Computed values

Si(110), with one H on each top Si atom, etch step (*Si)(*SiH)SiCl2 + Cl2(g) → (*SiH)SiCl3 + *SiCl (Cl2 breaking the Si-Si back bond; once the site has reacted with 1 HCl), 1.25 nm² cell by r2SCAN+rVV10 (remark: its k-points omit Γ, so the gap may be too wide) => calculated gap of the thin slab with its surface states (before the step) 2.03 eV, calculated gap of the thin slab with its surface states (at the transition state) 0.88 eV, calculated gap of the thin slab with its surface states (with the products adsorbed) 2.09 eV
amorphous SiO$_2$ with a surface OH density of 4.1 nm⁻², etch step (*O)2SiF2 + PF5(g) → (*O)SiF3 + *OPF4 (PF5 breaking the Si-O back bond; once the site has reacted with 1 HF), attack on the 1.59 Å bond of the Si with pre-reaction bonds to F (1.57, 1.58 Å) and O (1.59, 1.61 Å), in a cell of 1.45 nm² by HSE06-D3(BJ)//r2SCAN+rVV10 (remark: one patch of a glass that a learned potential made; one site of one small amorphous model; the surface is metastable, as it has a lower form) => calculated gap of the thin slab with its surface states (before the step) 7.41 eV, highest occupied level of the slab (before the step, relative to vacuum) -8.98 eV, lowest unoccupied level of the slab (before the step, relative to vacuum) -1.57 eV, calculated gap of the thin slab with its surface states (at the transition state) 7.37 eV, calculated gap of the thin slab with its surface states (with the products adsorbed) 7.56 eV
bare β-Si3N4(0001), reaction Si2Cl6 → SiCl3* + SiCl3* (dissociative adsorption; SiCl3 = trichlorosilyl), 1.50 nm² cell by HSE06-D3(BJ)//r2SCAN+rVV10 => calculated gap of the thin slab with its surface states (before the step) 3.77 eV, highest occupied level of the slab (before the step, relative to vacuum) -6.76 eV, lowest unoccupied level of the slab (before the step, relative to vacuum) -2.99 eV, calculated gap of the thin slab with its surface states (at the transition state) 1.08 eV
clean InP(110), reaction Ga(CH3)3(g) → Ga(CH3)2* + CH3* (dissociative adsorption; Ga(CH3)2 goes to the P atom and CH3 to the In atom) at two bonded surface atoms (bare In and bare P), 1.47 nm² cell by HSE06-D3(BJ)//r2SCAN+rVV10 (remark: its k-points omit Γ, so the gap may be too wide) => calculated gap of the thin slab with its surface states (before the step) 2.37 eV, highest occupied level of the slab (before the step, relative to vacuum) -5.83 eV, lowest unoccupied level of the slab (before the step, relative to vacuum) -3.46 eV, calculated gap of the thin slab with its surface states (at the transition state) 2.42 eV, calculated gap of the thin slab with its surface states (with the products adsorbed) 2.40 eV
Ge(100)-2×1 with the dangling bond of every dimer atom saturated by one H, etch step (*Ge)GeF3 + HCl(g) → *GeH + GeClF3(g) (HCl breaking the last Ge-Ge back bond; once the site has reacted with 2 HF), supercell cross-section 1.28 nm² by HSE06-D3(BJ)//r2SCAN+rVV10 (remark: its k-points omit Γ, so the gap may be too wide) => calculated gap of the thin slab with its surface states (before the step) 1.85 eV, highest occupied level of the slab (before the step, relative to vacuum) -5.67 eV, lowest unoccupied level of the slab (before the step, relative to vacuum) -3.82 eV
bare MgO(100), etch step HF(g) → F (on 1 Mg) + H (on 1 O) (HF splitting its H-F bond, starting over Mg and O), 1.41 nm² cell by HSE06-D3(BJ)//r2SCAN+rVV10 => calculated gap of the thin slab with its surface states (before the step) 4.86 eV, highest occupied level of the slab (before the step, relative to vacuum) -6.12 eV, lowest unoccupied level of the slab (before the step, relative to vacuum) -1.26 eV, calculated gap of the thin slab with its surface states (with the products adsorbed) 4.94 eV
H-terminated Si$_{0.5}$Ge$_{0.5}$(100)-(2×1) with one H per dimer atom, etch step F2(g) → F (on a further Si) + F (on the site's own Si), with the surface's Ge-Si (the named bond) parted (the first reaction of F2 near the Si-Ge back bond of (*Ge)2(*GeH)SiH), at a site with one Ge that starts bonded to Si at 2.39, Si at 2.40, Si at 2.44 and Ge at 2.45 Å, 1.22 nm² cell by HSE06-D3(BJ)//r2SCAN+rVV10 (remark: its k-points omit Γ, so the gap may be too wide; one random arrangement of the alloy) => calculated gap of the thin slab with its surface states (before the step) 2.07 eV, highest occupied level of the slab (before the step, relative to vacuum) -5.27 eV, lowest unoccupied level of the slab (before the step, relative to vacuum) -3.20 eV, calculated gap of the thin slab with its surface states (with the products adsorbed) 1.71 eV
H:Si(001)-2×1, neutral N atom on Si's site, slab area 2.36 nm² per cell by HSE06-D3(BJ)//r2SCAN+rVV10 (remark: includes a rearrangement of the surface; its k-points omit Γ, so the gap may be too wide; the dopant has lost some of that site's bonds) => calculated gap of the thin slab with its surface states (with N in the second atomic layer) 1.28 eV, highest occupied level of the slab (with N in the second atomic layer, relative to vacuum) -4.87 eV, lowest unoccupied level of the slab (with N in the second atomic layer, relative to vacuum) -3.59 eV
fluorinated monoclinic ZrO2(-111), with 18.0 F per nm², etch step *ZrF5 + HF(g) → *ZrF5-F + H (on 1 O) (HF splitting its H-F bond), supercell cross-section 1.33 nm² by HSE06-D3(BJ)//r2SCAN+rVV10 (remark: the surface is metastable, as it has a lower form) => calculated gap of the thin slab with its surface states (before the step) 5.85 eV, highest occupied level of the slab (before the step, relative to vacuum) -10.5 eV, lowest unoccupied level of the slab (before the step, relative to vacuum) -4.65 eV, calculated gap of the thin slab with its surface states (at the transition state) 5.78 eV
AlN(10-10) with each surface Al terminated by one F and each surface N by one H, etch step *AlF + *NH + HF(g) + HF(g) → *AlF-F + *NH-H + HF(g) (HF splitting its H-F bond over AlF and NH, with a second HF as the proton's relay), supercell cross-section 0.93 nm² by HSE06-D3(BJ)//r2SCAN+rVV10 => calculated gap of the thin slab with its surface states (before the step) 6.05 eV, highest occupied level of the slab (before the step, relative to vacuum) -9.18 eV, lowest unoccupied level of the slab (before the step, relative to vacuum) -3.14 eV, calculated gap of the thin slab with its surface states (at the transition state) 6.00 eV, calculated gap of the thin slab with its surface states (after the step, with any gaseous product gone) 6.00 eV, highest occupied level of the slab (after the step, with any gaseous product gone, relative to vacuum) -9.05 eV
clean Si(001)-2×1, strained by +1.5% in its plane, neutral C atom on Si's site, slab area 2.44 nm² per cell by r2SCAN+rVV10 (remark: its k-points omit Γ, so the gap may be too wide) => calculated gap of the thin slab with its surface states (with C in the fourth atomic layer (between the dimer rows)) 0.37 eV, calculated gap of the thin slab with its surface states (with C in the fourth atomic layer (under a dimer row)) 0.35 eV
NH$_2$/OH/NH-terminated a-Si$_2$N$_2$O (1.7, 3.4 and 3.4 groups/nm², respectively), etch step (*NH)(*O)SiF2 + HCl(g) → (*O)SiClF2···*NH2 (HCl adding across the Si-N back bond; once the site has reacted with 1 HF), reaction at the Si initially bound to F, F, O and N at 1.58, 1.60, 1.62 and 1.68 Å, respectively, 1.18 nm² slab cell by HSE06-D3(BJ)//r2SCAN+rVV10 (remark: one patch of a glass that a learned potential made; one site of one small amorphous model; the surface is metastable, as it has a lower form) => calculated gap of the thin slab with its surface states (before the step) 5.14 eV, highest occupied level of the slab (before the step, relative to vacuum) -6.16 eV, lowest unoccupied level of the slab (before the step, relative to vacuum) -1.03 eV